| formula | space group | system | theory | remark | result | expt. |
|---|---|---|---|---|---|---|
| Sb2SSeTe | - | two-dimensional crystal | PBE0@PBE | doubtful | electron affinity χ 3.94 eV | - |
| AlGaIn2P4 | Cm | neutral P-on-Ga antisite defect (site 1 of 2), 32-atom cell, chemical potentials of the pure elements | DFT (PBE) | doubtful: it includes the strain energy of another functional's geometry | energy of formation 2.45 eV | - |
| eta2-CuAl | - | (1 0 0) face, 6.0 Å thin film | revPBE | - | electronic density of states near the Fermi level (within about 0.2 eV) 0.409 states/eV per atom | - |
| SnTiSrBaO6 | F-43m | - | DFT (r2SCAN) | - | computed E_gap 3.49 eV | - |
| rock-salt BaO | Fm-3m | - | r²SCAN+D3(BJ) | - | formation energy from the elements -2.77 eV/atom | formation enthalpy -553.5 kJ/mol, or -2.868 eV/atom |
| GaAlIn4Y4N10 | P2/m | - | MS2 | doubtful: it includes the strain energy of another functional's geometry | excess enthalpy over a mechanical mixture of R-3m Y2In2AlN5 and R-3m Y2In2GaN5 -0.686 meV/atom | - |
| diamond-cubic Ge | Fd-3m | - | optB86b-vdW | - | Voigt-Reuss-Hill Poisson ratio ν_VRH 0.220; polycrystalline longitudinal sound velocity 4.811 km/s; transverse elastic wave velocity in the polycrystal 2.882 km/s; θ_D from elastic constants 329.4 K | Poisson's ratio 0.28, longitudinal speed of sound 5.295 km/s (cubic, 0 K), transverse speed of sound 3.18 km/s (298 K, quasi-isotropic), Debye temperature 374 K (pure) |
| ordered Mg0.8Zn0.2O | C2/m | (1 1 0) face, 8.5 Å thin film | DFT (PBE) | doubtful: it includes the strain energy of another functional's geometry | surface energy σ 2.35 J/m2 | - |
| Ga3InAsPSb2 | Cm | (0 1 0) face, 8.4 Å thin film | DFT (PBEsol) | - | mean NN distance 2.467 Å; film thickness measured between the outermost atomic centers 7.214 Å; minimum interatomic distance 2.338 Å | - |
| PdS2 | Pbca | (010) surface, 5.6 Å film | PET-OMAD-S (machine-learned potential) | - | surface energy σ 0.48 J/m2 | - |
| NiCoAs2 | Pnnm | (0 0 1) face, 3.6 Å thin film | CHGNet 0.3.0 (machine-learned potential) | - | surface energy σ 0.81 J/m2 | - |
| ScGeSbTe4 | R3m | - | LDA (VWN) | - | electronic density of states near the Fermi level (within about 0.4 eV) 0.157 states/eV per atom | - |
| Si3CGe2 | I-4m2 | - | DFT (r2SCAN) | - | electronic density of states near the Fermi level (within about 0.4 eV) 0.086 states/eV per atom | - |
| ordered Nb3Al0.5In0.5 | Pm-3 | - | LAK | - | electronic density of states near the Fermi level (within about 0.4 eV) 1.216 states/eV per atom | - |
| zinc-blende BeS | F-43m | (110) surface, 20.7 Å film | DFT (r2SCAN) | - | computed E_gap 3.35 eV | bulk BeS (F-43m): band gap 5.5 eV |
| AuSb2 | Pa-3 | As atom occupying a Sb lattice site, 1 out of 16 | optB88-vdW | - | electronic density of states near the Fermi level (within about 0.4 eV) 0.424 states/eV per atom | - |